Simulation summary

## BaCa3Mg4Bi4H4 (space group I4mm)
DFT-PBEsol results
lowest optical phonon at the zone centre (negative if imaginary): 47.60 cm⁻¹

## Ni₃Au₃Ga₂ (space group No. 47)
MACE-MPA-0 (machine-learned potential) results
lowest optical phonon at the zone centre (negative if imaginary): 38.88 cm⁻¹